DFT results

DFT (r2SCAN) predicts that AgLiWO4 (I-4) has a calculated energy gap of 3.04 eV.

r²SCAN+rVV10 gives trigonal GST-147 (+1.5% shear deformation between [0001] and [1-100]) a strain energy of 0.544 meV/atom and a τ_shear of 0.376 GPa.